Calculated properties

| compound | symmetry | case | method | remark | substitution energy [eV] |
|---|---|---|---|---|---|
| wurtzite GaN | - | substitutional vanadium on the gallium site, 1 of 24 replaced | r²SCAN | - | 0.01 |
| MgLa2HfO6 | P21/c | N_O center (site 1 of 3), 1 of 24 replaced | HSE | - | 5.62 |
| Ga2AsSb | I-42d | Ge_As center, 1 of 8 replaced | r²SCAN | doubtful | 1.11 |
| Zr6CuBi2 | P31m | As_Bi center, 1 of 6 replaced | r²SCAN | - | -1.43 |
| B20 PdAl | - | Zn_Pd center, 1 of 16 replaced | PET-OMat-S (machine-learned potential) | - | 1.66 |
| Sc2Rh5ZnB2 | P4/mbm | N_B center, 1 of 8 replaced | GGA-PBEsol | - | 2.39 |
| Mg6Rh2Pt | P-3m1 | Ir_Pt center, 1 of 4 replaced | HSE | - | 1.09 |
| SrBeSbH | P3m1 | As_Sb center, 1 of 9 replaced | GGA-PBEsol | - | -0.33 |
| scheelite ZrGeO4 | - | Ag_Ge center, 1 of 4 replaced | MS2 | doubtful: it includes the strain energy of another functional's geometry | 7.03 |
| PdTl2 | I4/mcm | Cd_Pd center, 1 of 8 replaced | r2SCAN+SOC | - | 0.80 |
| Ga2Se2Te | I41md | Sn_Te center, 1 of 8 replaced | LDA | doubtful: it includes the strain energy of another functional's geometry | 1.57 |
| Y4SiAs2Se | I-4m2 | S substituting for As (site 2 of 2), 1 in 8 | mBEEF | doubtful: it includes the strain energy of another functional's geometry | -1.25 |
| LuMn6Sn6 | P6/mmm | Sb_Sn center (site 2 of 3), 1 of 18 replaced | r²SCAN | - | 0.01 |
| Ag2ZnSnS3Te | P1 | Cl_Te center, 1 of 5 replaced | GGA-PBEsol | - | -0.87 |
| Zn2SbNi3O8 | R-3m | Au_Zn center, 1 of 4 replaced | GGA-PBEsol | not the ground state | 4.02 |
| cubic Laves phase YCo2 | Fd-3m | Ta substituting for Y, 1 in 8 | BEEF-vdW | doubtful: it includes the strain energy of another functional's geometry | 0.79 |
| In4GaP3Sb2 | F222 | Bi_Sb center, 1 of 6 replaced | HSE | doubtful: it includes the strain energy of another functional's geometry | 0.50 |
| CoCu7 | P2/m | Au_Cu center (site 4 of 5), 1 of 28 replaced | vdW-DF-cx | doubtful: it includes the strain energy of another functional's geometry | 0.19 |
| Hf3Ta2NbC6 | P-3m1 | Pb_Hf center (site 2 of 2), 1 of 9 replaced | r²SCAN | - | 8.53 |
| Rb2PdN2O4Cl2 | Cmce | S_O center, 1 of 16 replaced | TM | doubtful: it includes the strain energy of another functional's geometry | 1.85 |
| SrPd4Ag | F-43m | Zr_Sr center, 1 of 4 replaced | LDA | doubtful: it includes the strain energy of another functional's geometry | -0.63 |
| In2Al4N3P3 | P1 | Sn substituting for In (site 1 of 2), 1 in 4 | HSE | - | 0.67 |
| Mn11Si5 | Pm-3m | Al_Si center (site 1 of 3), 1 of 10 replaced | r²SCAN | doubtful: the cells may be in different spin or electronic states, so their differences needn't come from the stated change | -2.00 |
| TaIr | Pmma | Pt_Ir center (site 2 of 2), 1 of 12 replaced | HSE | - | -0.18 |